DFT results

r²SCAN+rVV10 run on Ni2 Se1 (space group No. 63) finished: cell length a = 3.525 Å, cell parameter along the b axis = 14.48 Å, lattice constant c = 3.581 Å, density ρ = 7.134 g/cm3, average nearest-neighbour interatomic distance = 2.289 Å
DFT (r2SCAN) run on Fe2 Ga3 (space group No. 164) finished: lowest optical phonon frequency at Γ (imaginary shown as negative) = 85.34 cm⁻¹
DFT (r2SCAN) run on Ca8ZnAg3 (space group P422) finished: electronic density of states near the Fermi level (within about 0.4 eV) = 0.740 states/eV per atom, ω_max(Γ) of the simulation cell = 177.6 cm⁻¹
DFT (PBEsol) run on Ir4 Mn1 (space group No. 87) (remark: not the ground state) finished: magnetic moment = 0.37 Bohr magnetons per atom
r²SCAN+rVV10 run on Cl4 In2 Zn1 (space group No. 12) finished: density ρ = 4.119 g/cm3, average nearest-neighbour interatomic distance = 2.576 Å, cell length a = 12.40 Å, cell parameter along the b axis = 3.687 Å, lattice constant c = 8.008 Å, β (conventional cell) = 105.9 deg
DFT (r2SCAN) run on Cu5 Pt2 Rh1 (space group No. 139) finished: density ρ = 13.10 g/cm3, average nearest-neighbour interatomic distance = 2.602 Å, cell length a = 5.381 Å, lattice constant c = 7.098 Å, average distance from the Rh site to its 12 nearest neighbors = 2.631 Å
B1WC run on HgSc2Se4 (space group P-42m) finished: lowest optical phonon frequency at Γ (imaginary shown as negative) = 25.28 cm⁻¹
rSCAN run on PbSr3S4 (space group P4/mmm) finished: CBM effective mass = 0.23 m₀
DFT (r2SCAN) run on As1 P1 S4 Y6 (space group No. 12) finished: formation energy from the elements = -2.19 eV/atom
PET-OMat-S (machine-learned potential) run on Nb1 Ni1 (space group No. 51) (remark: without LO-TO splitting) finished: highest-frequency Γ mode without LO–TO splitting = 249 cm⁻¹
MACE-MPA-0 (machine-learned potential) run on Ag1 Al1 Ge1 S2 Se2 (space group No. 5) finished: formation energy from the elements = -0.52 eV/atom
DFT (PBEsol) run on ordered Sr1.5Ca0.5PbSnO6 (space group No. 1) finished: orientationally averaged electronic relative permittivity εr,∞ = 5.419, long-wavelength index of refraction (isotropic average) = 2.328